Calculated properties

We ran PBEsol ΔSCF on r²SCAN+rVV10 geometries on a Si atom (in C2H6NSi; bonded to N, and to 3 Ir of the surface) of reacted SiH3(NMe2) (split into C2H6NSi (on Ir) and 3 × H (on Ir)) on clean Ir(111) (adsorbed at a surface density of 0.98 × 10¹⁴ per cm²) (remark: not checked against measurements; other products may be lower) and found that its core-level Si 2p3/2 binding-energy shift (relative to Si bonded to 3 H and N in gaseous SiH3(NMe2), after adding the adsorbate-free surface's work function) is -0.94 eV.